Simulation summary

r2SCAN run on Ir2Zr2Mg (space group I4/mmm, No. 139) finished: net magnetization = 0.00 Bohr magnetons per atom
r2SCAN run on KPrMo2O8 (space group I-4), (112) surface finished: surface energy per unit area = 0.52 J m-2
r2SCAN run on WRu2Si (space group P4/mmm, No. 123), (103) face finished: surface energy per unit area = 2.56 J m-2
the study of a defect (r2SCAN, along one configuration coordinate) run on Ca3Si2O7 (space group P21/c), P on O's site finished: FWHM of the defect emission band at 300 K = 0.65 eV, HR factor of the defect = 15.3